r²SCAN run on Sr4S3O (C2/m) finished: density = 3.865 g/cm^3, mean nearest-neighbour (NN) spacing = 2.834 angstrom, unit cell dimension a = 15.79 angstrom, b = 3.999 angstrom, unit-cell edge length c = 6.998 angstrom, β angle of the conventional unit cell = 115.9 deg
r²SCAN run on VMoCu2Al2 (P4mm) finished: average DOS within approximately ±0.4 eV of the Fermi level = 0.469 states/eV per atom, highest Γ-point phonon frequency of the simulation cell = 331.1 cm⁻¹, mixing energy relative to VCuAl and MoCuAl in the P4/nmm structure = -7.283 meV atom⁻¹
WC run on L12 PtCo3 finished: c12 = 205.2 GPa, c44 = 173.6 GPa, largest atomic spin magnetic moment = 1.720 Bohr magnetons, isotropic Poisson ratio (VRH) = 0.296, longitudinal acoustic velocity (polycrystalline average) = 5.559 km s⁻¹, aggregate shear-wave velocity VS = 2.993 km s⁻¹
PET-OMAD-S (machine-learned potential) run on Sc2AuCuGe2 (P3m1) (remark: without LO-TO splitting) finished: maximum zone-center phonon frequency (no LO-TO splitting) = 267 cm⁻¹
r²SCAN run on Ca2Pd3Si (R-3m), (11-20) biaxial strain, ε = -1% finished: average DOS within approximately ±0.2 eV of the Fermi level = 0.275 states/eV per atom, E(ε) − E(0) = 2.310 meV atom⁻¹, average in-plane normal stress (+ tensile, − compressive) = -2.108 GPa
GGA-PBEsol run on BaCaN4 (C2) (remark: without LO-TO splitting) finished: maximum zone-center phonon frequency (no LO-TO splitting) = 1600 cm⁻¹
r²SCAN run on WPtRh (P4/nmm) finished: computed band gap = 0.00 eV
r²SCAN+D3(BJ) run on CaY2O4 (Cmcm) finished: ΔHf = -3.68 eV per atom